{"formula": "tetragonal CaTiO3", "sg": "I4/mcm", "case": "(310) surface", "xc": "r²SCAN+rVV10", "surface energy σ [J/m²]": 1.51}
{"formula": "triclinic In2Rb4S5", "sg": "P-1", "xc": "DFT-r2SCAN", "density [g/cm^3]": 3.43, "decomposition energy ΔEd (compound minus competing phases) [meV/atom]": 3, "atomization energy per atom [eV per atom]": 3.29}
{"formula": "ZrTeS", "sg": "P21/m", "xc": "r²SCAN+rVV10", "average volume per atom [Å³/atom]": 28.1}
{"formula": "orthorhombic ordered MgSn0.5Ge0.5N2", "sg": "Pmn21", "case": "H_i defect", "xc": "r²SCAN, against HSE06's band edges", "defect formation energy of interstitial hydrogen in the +1 charge state for EF at the top of the valence band [eV]": -0.79}